Calculated properties

| Compound | Space group | System | Theory | Remark | Result |
|---|---|---|---|---|---|
| three-step thermal ALD of Rh on the Rh(111) surface with sequential Rh(CH2CHCH2)(CO)2, O2 and NH3 exposures | - | doses: 10 Pa for 2 s then 100 Pa for 10 s then 100 Pa for 10 s, with 5 s purges | a mean-field microkinetic model on optB88-vdW//rev-vdW-DF2 (worse than guessing on published processes) | this model missed its lab check; the model has no sink for the precursor's carbon, so any that stays limits growth; near this end, the cycles swing, perhaps falsely, and their mean is taken | lower limit of the ALD temperature window (scanned from 50 to 400 °C) 175 °C |
| monoclinic (P21/c) ZrO2 | - | clamped to the polar phase's (011) plane at -2% biaxial strain, in its own lowest orientation | HSE06 on r²SCAN+rVV10 geometries | not checked against measurements | film energy relative to the polar orthorhombic phase (Pca2_1) film -60.8 meV per formula unit |
| hydroxylated α-cristobalite SiO2(101) (single silanols, 4.9 OH/nm²) | - | band of the Si-O stretch of OH bonded to Si (mixed with the motion of the slab's own bonds; the lower in wavenumber of 2 such; 2 modes per cell) at the reacting site before the step O-HfCl3* + O → O-HfOCl2* + Cl (earlier: HfCl4 binds at O-H and loses Cl as HCl), supercell cross-section 1.6 nm² | DFT-PBEsol | such values missed their lab check in r2SCAN+rVV10 | intensity-weighted average harmonic wavenumber 903 1/cm |
| IGZO (ZnInGaO4) | R3m, rhombohedral | substitutional manganese on the gallium site, ordered configuration, charge state 0, spin S = 4/2 | DFT-PBEsol | - | Mn self-force constant along the softest principal axis 14.1 eV/Å²; on-site force constant of Mn along the intermediate principal axis 14.1 eV/Å²; Mn self-force constant along the stiffest principal axis 22.5 eV/Å² |